Crystal & System & Method & Remark & Result \\
\hline
bare W(110) & reaction MoCl5 → MoCl4* + Cl* at a full inhibitor layer of acetone (bound by acetone → C3H5O* + ½ H2; 4.7 per nm²), 1.48 nm² cell, gas at 10 Pa & transition-state theory on rev-vdW-DF2//r²SCAN+rVV10 & not checked against measurements; a product has no bond to the surface, and might desorb; an unconfirmed saddle; each molecule is taken to wait as the bound ion; the adsorbed precursor is ionized, so this holds only at about one per cell; the inhibitors move aside, over an unknown barrier; the product can fall back, so it assumes a further step that takes 1 s; with estimated vibrations & lg(r_net / s⁻¹) per site, competing pathways excluded, T = 250 °C -4.3; lg(r_net / s⁻¹) per site, competing pathways excluded, T = 400 °C -5.8; lg(r_net / s⁻¹) per site, competing pathways excluded, T = 550 °C -7.3 \\
pristine amorphous Al2O3 & reaction Ru(tmm)(CO)3 → Ru(tmm)(CO)2* + CO (Ru(tmm)(CO)3 = tricarbonyl(trimethylenemethane)ruthenium) at a full inhibitor layer of (dimethylamino)trimethylsilane (bound by SiMe3(NMe2) → SiC4H12N* + CH3*; 0.9 per nm²), 1.11 nm² periodic slab, gas held at 10 Pa & transition-state theory on optB88-vdW//r²SCAN+rVV10 & not checked against measurements; an unconfirmed saddle; one patch of a glass that a learned potential made; the separated products may be too high; with estimated vibrations & lg(r_net / s⁻¹) per site, competing pathways excluded, T = 150 °C -6.0; lg(r_net / s⁻¹) per site, competing pathways excluded, T = 250 °C -5.0; lg(r_net / s⁻¹) per site, competing pathways excluded, T = 350 °C -4.3 \\